Calculated properties

4H-CSi, defect pair of silicon on the carbon site and a boron-for-carbon substitution, 4H, q = +1, C site (4 × Si at 1.89 Å) | r2SCAN (remark: such values missed their lab check; the frozen core may make Si's shifts 10 to 20% too large) | Si 2p XPS binding energy shift from the pristine host (initial-state approximation, one atom 1.3 Å away from the defect center) -1.03 eV | Si 2p XPS binding energy shift from the pristine host (initial-state approximation, one atom 1.6 Å away from the defect center) 0.32 eV | Si 2p XPS binding energy shift from the pristine host (initial-state approximation, one atom 2.4 Å away from the defect center) -0.13 eV | Si 2p XPS binding energy shift from the pristine host (initial-state approximation, one atom 2.5 Å away from the defect center) -0.10 eV | Si 2p XPS binding energy shift from the pristine host (initial-state approximation, one atom 2.6 Å away from the defect center) -0.13 eV | Si 2p XPS binding energy shift from the pristine host (initial-state approximation, one atom 2.7 Å away from the defect center) -0.06 eV